Simulation summary

single B atom adsorbed on Ru(10-10) / transition-state theory on PBEsol (remark: the same calculation in r2SCAN+rVV10 missed its lab check on barriers) / rate per path of hopping in the easiest direction (25 °C) 0.14 s⁻¹ / rate per path of hopping in the easiest direction (100 °C) 82 s⁻¹ / rate per path of hopping in the easiest direction (250 °C) 120000 s⁻¹ / rate per path of hopping in the easiest direction (400 °C) 6.8e+06 s⁻¹
a single Co adatom on two layers of pseudomorphic W on Ta(110) / transition-state theory on RPBE with r2SCAN+rVV10's prefactor (remark: not checked against measurements; the added element's arrangement is assumed) / rate per path of hopping in the easiest direction (25 °C) 2000 s⁻¹ / rate per path of hopping in the easiest direction (100 °C) 130000 s⁻¹ / rate per path of hopping in the easiest direction (250 °C) 1.5e+07 s⁻¹ / rate per path of hopping in the easiest direction (400 °C) 2.1e+08 s⁻¹